Crystal; Symmetry; System; Method; Remark; Result
ReSSe; #156; at the lattice parameters of WSSe; PBE+D3(BJ); -; "density of states within about 0.4 eV of the Fermi level 0.791 states/eV per atom; spin polarisation near the Fermi level 2.42 %; largest spin moment on one atom 0.163 μB"
Ba₂ZrSnO₆; #225; -; GGA-PBEsol; -; volume 14 Å³ per atom
InGa5N6; P3m1; -; GGA-PBEsol; -; calculated band gap 0.8 eV
ordered ZnTe₀.₅Se₀.₅; #166; -; PET-OMat-S (machine-learned potential); without LO-TO splitting; highest zone-center phonon 157 cm⁻¹
Pd3Bi2Se2; C2/m; -; GGA-PBE; -; density of states within about 0.4 eV of the Fermi level 0.341 states/eV per atom
ordered Mg₀.₅Zn₀.₅O; #166; -; GGA-PBEsol; -; static dielectric constant 16
ordered Ge₀.₁₂₅Si₀.₈₇₅; #35; 1.5 GPa; HSE; -; calculated band gap 0.8 eV
Ge₂N₂O; #36; -; HSE; -; calculated smallest direct gap 4.223 eV
Li2MnF6; P42/mnm; -; PBE+U; -; largest spin moment on one atom 2.922 μB
ordered TaW₁.₅Mo₀.₅N₃; #38; -; PET-MAD-S 1.6 (machine-learned potential); -; volume 10 Å³ per atom
BaSrBi; Imm2; -3.6% biaxial strain in the (100) plane; GGA-PBE; -; "lattice constant a 5.364 Å; lattice constant b 5.101 Å; lattice constant c 18.02 Å; density 5.846 g/cm³; mean distance to the nearest neighbour 3.431 Å; shortest distance from Bi to its first shell of neighbours 3.363 Å"
ordered Ga₀.₂₅Al₀.₇₅Sb; #25; -; GGA-PBEsol; -; volume 28 Å³ per atom